Crystal; Symmetry; Method; Remark; Result
HoClF2; Pnma; G0W0@r2SCAN; 4f levels left out; theoretical band gap by G0W0 8.73 eV
spinel MgSc₂Se₄; Fd3̄m; the study of doping limits (r2SCAN, against HSE06's band edges); -; "n-type doping limit below the conduction-band bottom -0.34 eV; p-type doping limit above the valence-band top -0.02 eV; lower doping limit -0.34 eV"
Y₄ZrN₅; I4/mmm; r2SCAN; -; "density 6.11 g/cm³; energy above competing phases 25 meV/atom; cohesive energy 6.56 eV/atom; states at Fermi level 0.14 per eV per atom"
Y₂Ni₂Al; Immm; r2SCAN; -; volume 18.7 Å³ per atom
InAsS₃; Cmc2₁; DD-RSH-CAM with spin-orbit coupling; -; theoretical band gap 1.53 eV
Ba₇SrSn₈O₁₆; P1; r2SCANh; -; theoretical band gap 2.32 eV
Cu4Al7SbO16; P2/m; r2SCAN+U; -; formation energy -2.44 eV per atom
CdGaON; Pna2₁; the study of doping limits (r2SCAN+rVV10, against HSE06's band edges); -; "p-type doping limit above the valence-band top 1.90 eV; n-type doping limit below the conduction-band bottom -1.07 eV"
BaCd₂Cl₆; P3̄1m; HSE06; -; theoretical band gap 5.41 eV
Na2Cu4S3; C2/m; r2SCAN; -; "shear modulus 23 GPa; Young's modulus 61 GPa"
CaCoO₃; C2/m; r2SCAN; -; net magnetic moment 0.20 μB per atom
CaMg₃Cu(212) slab; Pnma; r2SCAN; -; surface energy 0.77 J/m²